First-principles data

(101)-oriented alpha-cristobalite SiO2 with a silanol number of 4.9 OH/nm2 (all single silanols), reaction O-SiH(NMe2)2* + H2O → O-Si(NMe2)2(OH)* + H2 (co-reactant's ligand exchange; following O-H* + SiH(NMe2)3 → O-SiH(NMe2)2* + HNMe2; the grafted Si is bonded to one O of the surface), 1.63 nm² surface cell / HSE06-D3(BJ)//r2SCAN+rVV10 (remark: not checked against measurements; includes a rearrangement after desorption) / desorption energy of the gas-phase product: -0.41 eV
β-gallium(III) oxide (space group No. 12), complex formed by a sulfur atom occupying an oxygen lattice site and a zinc atom occupying a gallium lattice site, charge state +3, Ga site with 6 O neighbours at 1.94–2.08 Å and O site with 4 Ga neighbours at 1.87–2.07 Å / r²SCAN / Bader charge on a single Ga atom at 3.2 Å from the defect centre: 1.79 e / Bader charge on a single O atom at 3.6 Å from the defect centre: -1.30 e / Bader charge on a single O atom at 3.7 Å from the defect centre: -1.27 e / mean Bader charge on 2 Ga atoms at 3.8 Å from the defect centre: 1.90 e / Bader charge on a single O atom at 4.0 Å from the defect centre: -1.29 e
O_i near the interfaces of Hf0.5Zr0.5O2 with a SiO2 interlayer on Si(001), 0.7 Å into the amorphous SiO2 from interface 2, the first interface of SiO2 with Hf0.5Zr0.5O2, bonded to 1 Hf + 2 Zr at charge 0, bonded to 1 Hf + 2 Si at charge -2 / HSE (remark: one site in one model; one charge is only metastable; its depth differs with its charge; this method missed its lab check) / ε(-1/-2) − E_VBM, Si: -2.81 eV / separation of the Si conduction-band bottom from the -1/-2 charge-state transition level, E_CBM − ε: 3.94 eV / E_t − E_v (-1/-2), a-SiO2: 0.66 eV / energy from the -1/-2 transition level up to the amorphous SiO2 CBM: 6.81 eV / E_t − E_v (-1/-2), a-Hf0.5Zr0.5O2: 0.31 eV / energy from the -1/-2 transition level up to the amorphous Hf0.5Zr0.5O2 CBM: 5.00 eV
NbSi2 (niobium disilicide) (space group No. 180), tungsten at an interstitial site / r²SCAN / q_Bader(W): -1.16 e / local magnetic moment on W: 0 μB / relaxation volume ΔV_rel: 26.3 Å^3 / d_min(W-Si): 2.28 Å / d_min(W-Nb): 2.58 Å
P substituting for Cu at the coincidence interface of Al-terminated θ-CuAl2(001) with Ta-terminated WC-type TaN(0001), one solute atom per 1.08 nm², matched at 3:15 surface cells, rotated by 15°, TaN strained by 0.1% and -3.7% / GGA-PBEsol (remark: not checked against measurements; an idealized interface, with no sites tried inside the TaN) / solute binding energy at the most stable site relative to a substitutional site in bulk CuAl2, negative if bound: -0.77 eV
one Zr atom filling a single Si vacancy 0.3 Å beneath the Ni/Si-terminated (111) facet of NiSi, crystal axes b, a, c in order of increasing length / r2SCAN+rVV10 on rescaled rev-vdW-DF2 geometries (remark: the same calculation in rev-vdW-DF2 missed its lab check on pure metals) / substitutional formation energy E_form (Zr supplied by solid zirconium, Si removed to solid silicon): -0.61 eV / segregation energy relative to the equivalent site 4.9 Å below the surface (negative if this site is favored): -1.28 eV
GaAs(110) (clean surface), C atom (bonded to H and 2 C) of intact adsorbed hexafluoroacetylacetone (enol), θ = 0.74 nm⁻² / HSE06 ΔSCF on r2SCAN+rVV10 geometries (remark: not checked against measurements) / C 1s binding energy shift vs. C bound to H and 2 C in gaseous hexafluoroacetylacetone: -2.81 eV
Co (space group Fm-3m), A step (close-packed, with a square microfacet) on the (111) surface, unreconstructed, one layer high, from the vicinal (112) surface with terraces 5.7 Å wide / GGA-PBEsol (remark: such dipoles came out smaller than the few measured ones) / step-induced dipole moment μ per edge repeat (μ > 0 lowers the work function): 0.209 D
hydroxylated monoclinic HfO2(-111) with 2.3 terminal and 2.3 bridging OH/nm², reaction O-H* + Fe(iPr-amd)2 → O-Fe(iPr-amd)* + HiPr-amd (first ligand exchange; iPr-amd = N,N'-diisopropylacetamidinato), surface cell area 1.31 nm² / r2SCAN+rVV10 / ZPE(adsorbed state before reaction) − ZPE(separated reactants): -0.01 eV / ZPE contribution to the overall reaction energy, with reactants and products both at infinite separation: 0.05 eV
perovskite SrZrO3 with 1 Sr vacancy and 1 O vacancy in 8 formula units, lowest arrangement found, stress-free, space group Pm, pseudocubic axes a ≤ b ≤ c / LDA (remark: the same calculation in r2SCAN+rVV10 missed its lab check) / frequency of the soft mode polarized along a: 220 cm⁻¹ / soft phonon frequency for polarization along b: 222 cm⁻¹ / soft-mode frequency ω_s in the c direction: 216 cm⁻¹ / soft-mode dielectric strength normalised to the sum over all polar phonons (E ∥ a): 0.12 / fractional soft-mode contribution to ε_ion along b: 0.17 / proportion of the ionic dielectric response along c arising from the soft phonon: 0.23
surface reaction SiH3Cl* → SiH3* + Cl* over Si-terminated Mo3Si(110) with a preadsorbed Cl density of 8.9 per nm², 1.35 nm² surface supercell / optB88-vdW//rev-vdW-DF2 (remark: not checked against measurements; the layer rearranges into a higher form than its reference, and a lower one may exist) / energy change of the surface reaction, each species adsorbed on its own: 1.96 eV
GaF3 (01-12) with one GaF3 unit added, reaction Ga* + 3 F* + 3 Si(CH3)3(OCH3)(g) → Ga(OCH3)3(g) + 3 SiF(CH3)3(g) at the added Ga atom (originally bonded to 6 F), surface unit cell of 2.01 nm² / r2SCAN+rVV10 (remark: this method missed its lab check on which materials etch) / overall reaction energy per atom removed: 2.17 eV
β-ZrF4(-111), reaction Zr* + 4 F* + 4 Si(CH3)3(OCH3)(g) → Zr vacancy + Zr(OCH3)4(g) + 4 SiF(CH3)3(g) at a top Zr atom (originally bonded to 6 F), 1.80 nm² cell / r2SCAN+rVV10 (remark: this method missed its lab check on which materials etch) / overall reaction energy per atom removed: 2.50 eV
zinc-blende ZnS(110), with one H2S for each top Zn, a third of them split into SH and H, reaction S-H* + Si2Cl6 → S-Si(SiCl3)Cl2* + HCl (first ligand exchange; SiCl3 = trichlorosilyl), 1.22 nm² cell / HSE06-D3(BJ)//r2SCAN+rVV10 (remark: not checked against measurements; the reference surface relaxed to a lower form) / adsorption energy before reaction (negative if bound): -0.63 eV / reaction energy after desorption of the gaseous product, relative to the separated reactants: -0.33 eV / reaction energy from separated reactants to separated products, best site found: -0.50 eV / pre-desorption reaction energy, from separated reactants to adsorbed products: -0.66 eV / desorption energy of the gaseous product: 0.33 eV
reaction Ti(N(CH3)2)2Cl2* → Ti(N(CH3)2)Cl2* + N(CH3)2* on Si/Ti-terminated C54-TiSi2(131) (axes a < b < c) / harmonic transition-state theory on r2SCAN+rVV10//rev-vdW-DF2 (remark: the same calculation in rev-vdW-DF2 missed its lab check on barriers; it probably has a faster way to split) / log10(k_f/s⁻¹) at 200 °C: 7.7 / log10(k_f/s⁻¹) at 300 °C: 8.6 / log10(k_f/s⁻¹) at 400 °C: 9.2 / base-10 logarithm of the per-site reverse rate constant in s⁻¹ at 300 °C and unit coverages: -1.3 / log10 of the reaction probability per gas-surface collision at 300 °C: 0.0
reaction AlH3(N(CH3)3)* → AlH3* + N(CH3)3* on Rh(111) precovered with 2.5 Me-amd per nm², 1.57 nm² cell, Me-amd: N,N'-dimethylacetamidinate / rev-vdW-DF2 (remark: this method missed its lab check on clean surfaces' barriers; it may split as it lands; no saddle, and the path may rise further) / proposed-path barrier height above the adsorbed initial state: 1.13 eV